Calculated properties

## WP2 (Cmc21), Se substituting for W, 1 in 12
DFT-PBEsol results
substitutional energy: 3.8 eV

## InAl2NP2 (Imm2, No. 44)
DFT-PBEsol results
m_e*: 0.16 m₀

## Ti3MoAl2 (P-3m1)
DFT-r2SCAN results
atomic volume: 16 Å³/atom

## In5Sn3 (P4/mmm), neutral In vacancy (site 3 of 3), 32-atom cell, Sn-rich
r2SCAN+D3(BJ) results
remark: doubtful: it includes the strain energy of another functional's geometry
formation energy: 0.5 eV

## La3Ga2Ge4, (001) film, about 8 Å thick (on the ordered crystal's own axes)
DFT-PBEsol results
lattice parameter a: 4.263 angstrom
cell length b: 11.43 angstrom
mean distance to the closest neighbouring atom: 2.707 angstrom
thickness excluding van der Waals radii: 6.181 angstrom

## Mg15Sc (P-6m2), Zn substituting for Mg (site 3 of 5), 1 in 45
DFT-PBEsol results
DOS near E_F (about ±0.4 eV): 0.494 states/eV per atom

## NiTi (P21/m), (001) surface, 18.6 Å film
DFT (LDA) results
vacuum work function: 4.1 eV

## (110) Ca5RhPd4 surface (P4/mmm, No. 123), film thickness 5.0 Å
r2SCAN+SOC results
vacuum work function: 2.7 eV

## (10-10) Sc3Ru2PdIn3 surface (P-62m, No. 189), film thickness 13.2 Å
DFT-HSE06 results
vacuum work function: 3.8 eV

## Ti4InSnC2 (P-6m2, No. 187), neutral vacancy on the Sn sublattice, 32-site supercell
OFR2 results
DOS near E_F (about ±0.4 eV): 0.486 states/eV per atom

## Au4Sn (I4/m)
PBEsol+D3 results
DOS near E_F (about ±0.4 eV): 0.303 states/eV per atom

## (010) BeZn2S3 surface (Imm2, No. 44), film thickness 5.5 Å
DFT-r2SCAN results
VBM depth below vacuum: 6.1 eV

## MgCd4Se5 (Cm, No. 8)
DFT-HSE06 results
calculated minimum direct band gap: 1.825 eV

## (11-20) KPtF6 surface (R-3, No. 148), film thickness 11.2 Å
N12 results
vacuum work function: 8.5 eV

## (100) Ti4NbN4 surface (I4/m, No. 87), film thickness 10.0 Å
DFT-r2SCAN results
vacuum work function: 2.8 eV

## Cs2Cu2SSe (Amm2, No. 38)
DFT-PBEsol results
m_e*: 0.35 m₀

## (110) Sc3Ir2Cu surface (P4/mmm, No. 123), film thickness 6.7 Å
HSE03+SOC results
remark: doubtful: it includes the strain energy of another functional's geometry
surface energy σ: 1.7 J/m2

## (110) Heusler VRu2Ga surface, film thickness 8.4 Å
DFT-HSE06 results
vacuum work function: 4.5 eV

## Ti2PtNiAl2 (P-6m2), (11-20) surface, 6.5 Å film
DFT-PBEsol results
DOS near E_F (about ±0.2 eV): 1.138 states/eV per atom

## UGa3 (Pm-3m, No. 221), Cd atom occupying a Ga lattice site, on 1 of 24 sublattice sites
rMS-RPBEl results
remark: doubtful: it includes the strain energy of another functional's geometry
substitutional energy: 1.1 eV

## Mg3Cd2ZnTe6 (P-4m2), As substituting for Te (site 2 of 3), 1 in 24
DFT-r2SCAN results
calculated energy gap between occupied and unoccupied states: 0.000 eV

## LaYSc2Pt4 (P4/mmm, No. 123)
vdW-DF2 results
DOS near E_F (about ±0.4 eV): 0.727 states/eV per atom

## GaAl3Sb4 (I-42m, No. 121), neutral antisite Sb on the Ga sublattice, 32-atom cell, chemical potentials of the pure elements
DFT-HSE06 results
remark: doubtful: it includes the strain energy of another functional's geometry
formation energy: 2.1 eV

## TaNb2Rh3 (P4/mmm), neutral Ta vacancy, 24-atom cell, from the pure elements
SevenNet-0 (machine-learned potential) results
formation energy: 1.7 eV